{"formula": "GeTe", "sg": "R3m, #160", "case": "polar rhombohedral structure, in uniaxial strain normal to (10-10), lateral lattice held", "xc": "r2SCAN meta-GGA", "normal stress σ along the in-plane [-12-10] direction at the highest point of the stress-strain curve (σ > 0 in tension) [GPa]": 0.99, "in-plane normal stress component orthogonal to [-12-10] at the stress maximum (positive if tensile) [GPa]": 0.50, "shortest Ge–Te bond length at peak stress among bonds present in the unstrained crystal [Å]": 2.81, "length of the longest original Ge–Te bond at the stress maximum [Å]": 3.37}
{"formula": "cubic In2O3", "case": "point defect Ag_In, charge +1, spin 1/2, on the In site with 6 O at a mean 2.18 Å, about Ci symmetry, nucleus: Ag with 6 O at 2.04 to 2.24 Å, part of the defect and with the most spin", "xc": "DD-PBE0 on HSE06 geometries", "remark": "transition-metal guests' couplings missed their lab check; the orbital term is left out, and may be large", "(A_∥ − A_iso)/2 for ¹⁰⁷Ag [MHz]": -20.6}
{"formula": "heavily C-doped GaAlAs2 (P-4m2) with 3.12% substitution on the As sublattice (6.8×10²⁰ cm⁻³)", "case": "non-SOC calculation, ordered alloy host at its undoped r2SCAN lattice constants, periodic neutral impurity array", "xc": "HSE06 on r2SCAN geometries", "remark": "this method missed its lab check", "rigid-band c-axis hole optical mass of the dopant-free host at the same carrier concentration [m_0]": 0.467, "m*_opt ⊥ c (rigid-band model of the undoped host at the same hole density) [m_0]": 0.471}
{"formula": "theta-Al2O3", "case": "point defect Si_Al, charge 0, spin 1/2, on the Al site with 4 O at a mean 1.77 Å, about C1 symmetry, nucleus: O with 1 Si at 1.69 Å and 2 Al at 1.88 to 1.92 Å, 1.69 Å from the atom with the most spin", "xc": "DD-PBE0 on HSE06 geometries", "remark": "this charge is never the stable one", "isotropic ¹⁷O hyperfine constant A_iso [MHz]": -117, "electron–nuclear dipolar coupling constant T for ¹⁷O (A∥ = A_iso + 2T) [MHz]": -9.55, "¹⁷O quadrupolar coupling constant C_Q [MHz]": 3.82, "spin-up minus spin-down electron count in the atom's Voronoi cell [electrons]": 0.076}
{"formula": "NbSi2", "sg": "P6222", "case": "Rh migration by the vacancy mechanism, on Nb's site, paired with a vacancy of Nb, rich limits set by the pure elements or spontaneous vacancies, ignoring other compounds", "xc": "optB86b-vdW on r2SCAN geometries", "remark": "the same calculation in r2SCAN missed its lab check; an upper bound; diffusion in real samples may be far faster", "activation energy of diffusion with equilibrium vacancies, Nb-rich [eV]": 8.07, "activation energy of diffusion with equilibrium vacancies, Si-rich [eV]": 6.47}
{"formula": "amorphous oxide with a metal composition of In:Ga:Zn = 4:1:1", "case": "Ga atom (bonded to 4 O; 3.92 Å from the defect) at an O vacancy holding one H (charge +1; as H on metal; the missing O was bonded to 3 In and 1 Zn; nearest metals In at 2.2 Å, In at 2.3 Å, Zn at 2.5 Å, In at 2.6 Å and Ga at 3.3 Å)", "xc": "r2SCAN meta-GGA", "remark": "not checked against measurements; a learned potential made the glass; without the cell's charged background, about 0.2 eV higher per unit of positive charge; with the core hole its sign may differ", "Ga 1s binding energy shift without final-state effects, relative to the Ga average in the defect-free film [eV]": -0.04, "Ga 1s binding energy shift in the initial-state approximation, relative to the same atom without the defect [eV]": 0.06}
{"formula": "cassiterite (SnO2)", "case": "point defect N_O, total spin moment of 1 μB in the 0 charge state and 0 μB in the -1 charge state", "xc": "r2SCAN + one-dimensional multiphonon theory with HSE06 coupling", "remark": "from an extrapolated curve; other routes probably dominate; such values missed their lab check badly, and real capture can be far faster", "hole trapping cross-section at 300 K, direct multiphonon mechanism, trap charge -1 before capture [cm²]": 5.3e-15}
{"formula": "amorphous Si3N4 with 4.3 NH2 and 4.3 NH per nm²", "case": "etch step (*N)SiF3 + H2O(g) → *NH + SiF3(OH)(g) (H2O breaking the last Si-N back bond; once the site has reacted with 2 HF), at the Si that starts bonded to F at 1.58, F at 1.58, F at 1.58 and N at 1.67 Å, whose 1.67 Å bond breaks, 1.16 nm² cell", "xc": "HSE06-D3(BJ)//r2SCAN+rVV10", "remark": "one patch of a glass that a learned potential made; one site of one small amorphous model; the surface is metastable, as it has a lower form", "calculated thin-slab energy gap before the reaction step, taking surface states into account [eV]": 4.66, "E_HOMO (slab, before reaction, vs. vacuum) [eV]": -5.77, "lowest unoccupied level of the slab relative to the vacuum level before reaction [eV]": -1.10}